Computed values

InGaZnO4 quenched into the amorphous state at 3 K ps⁻¹, Ga atom (bonded to 4 O; 3.47 Å from the defect) at an O vacancy holding one H (charge -1; as H on metal; the missing O was bonded to 2 In and 1 Ga; nearest metals Ga at 1.5 Å, In at 1.8 Å, In at 2.3 Å, Zn at 3.1 Å and Zn at 3.2 Å) | LAK on r2SCAN geometries (remark: such values missed their lab check; a learned potential made the glass; it may ionize in a larger cell; metals trap two of the electrons, and in HSE06 such forms are almost never as stable as charge +1) | quadrupole coupling C_Q of ⁷¹Ga: 3.7 MHz